Calculated properties

formula, space group, system, functional, VBM depth below vacuum [eV]
In4Sn3O12, P-1, (112) surface, DFT (r2SCAN), 7.0
LiBiO2, "Ibam, #72", (010) face, r2SCAN+rVV10, 5.1
Hg3BeSe4, "I-42m, #121", (001) face, r2SCAN+rVV10, 5.5
ordered Sn0.5Ge0.5O2, "P-42_1m, #113", (110) face, r2SCAN+rVV10, 7.8
Te2O3F2, P-1, (001) surface, r2SCAN+D4, 7.5
cubic perovskite SrZrO3, -, (110) face, DFT (r2SCAN), 6.0
YSc2N3, P-3m1, (10-12) surface, r2SCAN+rVV10, 3.5
Bi2SiO5, "Cmc2_1, #36", (310) face, DFT (r2SCAN), 6.1